DFT results

Within DFT-LDA, TiSi3C4 (P3m1) is found to have a directionally averaged hole effective mass (harmonic mean) of 0.737 m_0.
Within optB88-vdW, IrO2 (P42/mnm) (-3% uniaxial strain along [001]) is found to have a density of states within about 0.2 eV of the Fermi energy of 0.519 states/eV per atom, a strain energy Es of 14.70 meV per atom and a uniaxial stress (tension positive) of -13.72 GPa.
the potassium lithium phosphide KLi2P (R-3m) was studied in DFT-LDA, where its calculated band gap Eg equals 0.5 eV.
KCuS (Pnma) was studied in r2SCAN meta-GGA, where its softest optical mode frequency at q = 0 (negative if unstable) equals 24.75 cm^-1.
Within LDA+SOC, AlB2-type YB2 (P6/mmm) is found to have a calculated band gap Eg of 0.0 eV. As measured, it has a band gap of 0 eV (metallic, no gap).
Within HSE06 hybrid DFT, aluminum(III) oxide (Al2O3) (R3m) ((10-10) plane strained biaxially by +1.2%) is found to have a calculated band gap Eg of 6.0 eV. When unstrained Al2O3 (phase not stated) is measured, the band gap is 8.8 eV (approximate).
the strontium silver selenide SrAg2Se2 (P-3m1) was studied in HSE06 hybrid DFT, where its θD^el equals 211.4 K.
the Y-Ru-Au compound Y3RuAu2 (P4/mmm) was studied in DFT (PBEsol) (remark: without LO-TO splitting), where its highest optical phonon frequency at Γ equals 203 cm^-1.